{"formula": "zincblende GaN", "case": "(1 1 0) face, film 6.4 angstroms in thickness", "xc": "BLYP", "electron affinity [eV]": 4.10, "observed": "GaN (wurtzite, P63mc): electron affinity = 4.1 eV (298 K)"}
{"formula": "ordered CdS₀.₅Se₀.₅", "sg": "No. 156", "xc": "GGA-PBEsol", "average volume per atom [A^3/atom]": 26.3}
{"formula": "ordered Sc₀.₅Al₀.₅BN₂", "sg": "No. 156", "xc": "r2SCAN meta-GGA", "m_h* (harmonic average over directions) [mₑ]": 0.819}
{"formula": "ordered Si₀.₅Ge₀.₅O₂", "sg": "No. 113", "xc": "GGA-PBE", "average volume per atom [A^3/atom]": 8.9}
{"formula": "V₃GeN", "sg": "No. 63", "case": "oxygen-for-nitrogen substitution, site fraction 1/6", "xc": "r2SCAN meta-GGA", "average DOS within approximately ±0.4 eV of the Fermi level [states/eV per atom]": 0.708}
{"formula": "Na₂MnTa₃O₈", "sg": "No. 160", "xc": "GGA-PBEsol", "average volume per atom [A^3/atom]": 12.4}
{"formula": "tetragonal HfO₂", "case": "(1 0 1) face, film 11.9 angstroms in thickness", "xc": "HSE06 hybrid DFT", "VBM depth below vacuum [eV]": 7.87}
{"formula": "B₄N₃P", "sg": "No. 166", "xc": "PBE+D3(BJ)", "formation energy per atom [eV atom⁻¹]": -0.71}
{"formula": "ordered W₀.₇₅Mo₀.₂₅", "sg": "No. 65", "case": "(0 1 0) face, film 4.5 angstroms in thickness", "xc": "EAM (force field)", "E_surf [J m⁻²]": 2.46}
{"formula": "GaAlS₃", "sg": "No. 161", "case": "neutral sulfur on the aluminum site, 40-atom supercell", "xc": "GGA-PBEsol", "average displacement of first-nearest-neighbor atoms away from the defect site [angstrom]": 0.068, "largest displacement magnitude among host-lattice atoms [angstrom]": 0.220}
{"formula": "ordered Hg₀.₄Zn₀.₆S", "sg": "No. 8", "case": "nitrogen-for-sulfur substitution (site 2 of 5), site fraction 1/15", "xc": "r2SCAN+D4", "remark": "doubtful: it includes the strain energy of another functional's geometry", "substitutional energy [eV]": 3.43}
{"formula": "Cd2ZnS2Se", "sg": "P3m1", "case": "(11-20) surface, 6.2 Å film", "xc": "MACE-MPA-0 (machine-learned potential)", "E_surf [J m⁻²]": 0.29}